Computed values

Within DFT-r2SCAN, SrCaS₂ (R-3m) is found to have an E_form of -2.45 eV/atom.
Cs₂AuSn (I-4c2) was studied in DFT-r2SCAN, where its E_form equals -0.35 eV/atom.
Within r²SCAN+rVV10, IrSbTe₄ (P-1) is found to have an E_form of -0.20 eV/atom.
Within DFT-r2SCAN, SrCoN (P4₂/mmc) is found to have an E_form of -0.58 eV/atom.
Within DFT-r2SCAN, Sr2TiSiO6 (C2) is found to have an E_form of -3.27 eV/atom.
chalcopyrite BeSiAs2 (I-42d) was studied in r²SCAN+rVV10, where its E_form equals -0.30 eV/atom.
BaNi₂HfO₆ (P1) was studied in r²SCAN+U, where its E_form equals -2.31 eV/atom.
GeSbAsSe5 (R3m) was studied in r²SCAN+rVV10, where its E_form equals -0.15 eV/atom.
Within DFT-r2SCAN, MgCr₆Sn (Cmcm) is found to have an E_form of 0.01 eV/atom.
Within r²SCAN+rVV10, Al₂RhSe₅ (Pmn2₁) is found to have an E_form of -0.74 eV/atom.
Within DFT-r2SCAN, CaHf₅Pd (P2₁/m) is found to have an E_form of 0.01 eV/atom.
Within DFT-r2SCAN, Ti₂NiAl₃ (P6₃/mmc) is found to have an E_form of -0.54 eV/atom.
Within DFT-r2SCAN, Sc₂Ir₅AlB₂ (P4/mbm) is found to have an E_form of -1.00 eV/atom.
Within DFT-r2SCAN, ScIrH₆ (R-3m) is found to have an E_form of -0.31 eV/atom.
Within DFT-r2SCAN, GaTa₃N₆ (Ia-3) is found to have an E_form of -1.01 eV/atom.
Within r²SCAN+U, Ba₈Mn₃Os₄WO₂₄ (R-3m) is found to have an E_form of -2.42 eV/atom.
WNi (P4/nmm) was studied in DFT-r2SCAN, where its E_form equals 0.11 eV/atom.
HfTiN₂ (R-3m) was studied in DFT-r2SCAN, where its E_form equals -1.91 eV/atom.
Cu₂Co₃O₄ (Pc) was studied in r²SCAN+U, where its E_form equals -0.96 eV/atom.
Within r²SCAN+rVV10, SiTeSe (P2₁/c) is found to have an E_form of -0.28 eV/atom.
Within DFT-r2SCAN, Fe₂OsAl (Pmmm) is found to have an E_form of -0.18 eV/atom.
Within DFT-r2SCAN, V₃FeNi₂Si₃ (Amm2) is found to have an E_form of -0.53 eV/atom.
Within DFT-r2SCAN, SrC2 (Pmna) is found to have an E_form of 0.04 eV/atom. When SrC2 (I4/mmm) is measured, the formation enthalpy is -18 kcal/mol (298 K).
Within DFT-r2SCAN, Fe9Si (I41/a) is found to have an E_form of -0.10 eV/atom.
Within DFT-r2SCAN, CeCoB4 (I4/mmm) is found to have an E_form of -0.59 eV/atom.
Within DFT-PBEsol, TiTaB₂N (P3m1) is found to have an E_form of -1.17 eV/atom.
Within DFT-r2SCAN, HfMo₂O₅ (Cc) is found to have an E_form of -2.51 eV/atom.
Cr2SnSe5 (P-6m2) was studied in r²SCAN+rVV10, where its E_form equals -0.55 eV/atom.
Li2FeP4O12 (C2) was studied in DFT-HSE06, where its E_form equals -2.28 eV/atom.
Within SCAN, Cs4SiI3 (I-43m) is found to have an E_form of -1.29 eV/atom.
ZrTi2N4 (Pnma) was studied in DFT-r2SCAN, where its E_form equals -1.68 eV/atom.
Within r²SCAN+rVV10, Sn2O4Se (P2) is found to have an E_form of -1.58 eV/atom.